DFT results

LaCoSi (I4_1md); PBEsol; density of states within about 0.2 eV of the Fermi level 0.864 states/eV per atom
ordered ScP0.25As0.75 (Cmmm), uniaxially strained by +3% along [010]; r2SCAN-L; density of states within about 0.2 eV of the Fermi level 0.109 states/eV per atom
Ti3Nb2Pd (P4/mmm); PBEsol; formation energy -0.20 eV/atom
FeSb2 (Pnnm); PBEsol; elastic Debye temperature 381.8 K; vs measured: Debye temperature = 372 K (marcasite, polycrystal, from Mössbauer centre shift, Fe site, 57Fe Mössbauer centre shift)